DFT results

We ran PBEsol ΔSCF on r²SCAN+rVV10 geometries on an F atom (bonded to 2 Ru of the surface) of reacted CF2 (split into CF (on Ru) and F (on Ru)) on (0001) face of ruthenium with 25% of its hcp hollows filled by oxygen in a 2×2 superstructure (surface coverage 0.99 nm⁻²) (remark: its lab check passed, but had no case like this; other products may be lower) and found that its binding energy of the F 1s photoemission line (zero at the Fermi level, calibrated using one measured line) is 682.98 eV. We ran PBEsol ΔSCF on r²SCAN+rVV10 geometries on an F atom (bonded to Mo, and to Hf of the surface) of intact adsorbed MoF6 on amorphous HfO₂ surface with OH at an areal density of 6.7 nm⁻² (surface coverage 0.84 nm⁻²) (remark: its lab check passed, but had no case like this; one small patch, and a learned potential made the glass; partly dissociated, with a bond stretched by over 18%; a bond of the surface opens) and found that its fluorine 1s ionisation energy referred to the adsorbate-free surface's vacuum level after calibration against a single measured line is 689.05 eV. When an F atom (bonded to Hf; F-Hf 1.96 Å) of intact adsorbed HfF4 on Si(100)-(2×1), with one Cl on each dimer atom (coverage 0.85 per nm²) is calculated with PBEsol ΔSCF on r²SCAN+rVV10 geometries (remark: its lab check passed, but had no case like this; at best metastable, as a reacted form is lower), the fluorine 1s ionisation energy referred to the adsorbate-free surface's vacuum level after calibration against a single measured line is 690.01 eV. We ran r²SCAN ΔSCF on r²SCAN+rVV10 geometries on an F atom (bonded to Si of the surface) of reacted BF3 (split into CH3BF2 (with CH3 from the slab, with no bond to the surface) and F (on Si)) on CH₃-terminated amorphous SiO₂ (4.1 Si-CH₃ nm⁻²) (surface coverage 0.69 nm⁻²) (remark: its lab check passed, but had no case like this; one small patch, and a learned potential made the glass; other products may be lower) and found that its fluorine 1s ionisation energy referred to the adsorbate-free surface's vacuum level after calibration against a single measured line is 691.69 eV. We ran HSE06 ΔSCF on r²SCAN+rVV10 geometries on an F atom (in F4W; bonded to W, and to Al of the surface) of reacted WF6 (split into F4W (on Al and O) and 2 × F (on Al)) on clean α-Al₂O₃(0001) slab (surface coverage 0.73 nm⁻²) (remark: its lab check passed, but had no case like this; other products may be lower) and found that its fluorine 1s ionisation energy referred to the adsorbate-free surface's vacuum level after calibration against a single measured line is 691.36 eV.